First-principles data

Crystal; Space group; Case; Functional; Remark; Substitution energy [eV]
ordered In0.25Al0.75P0.25As0.75; Pmm2, #25; Zn_Al (site 3 of 3), 1 in 12; HSE06; doubtful: it includes the strain energy of another functional's geometry; 1.6